First-principles data

Compound  System  Theory  Remark  Result
GaN  Mn substituting for Ga complexed with Ge substituting for Ga, total magnetic moment 4 μB for q = +1 and 5 μB for q = 0  HISS  this method missed its lab check  (+/0) charge transition level above the VBM 1.27 eV; donor ionization energy (+/0) 2.79 eV
aqueous oxidation of the Si-H bond of Si(OH)-H on an edge of a ten-atom cage cut from silicon and capped with H, as on a (100) face (a cluster model of silicon) by peracetic acid with HF  microsolvated by 3 additional waters, 1 M etchant with its components preassociated, oxidation via a stepwise route  r²SCAN-D4/SMD//B3LYP-D4  this method missed its lab check; the change with temperature is unreliable  log10 k (Eyring, per bond, k in s⁻¹, 80 °C, 1 M preassociated etchant) 3.0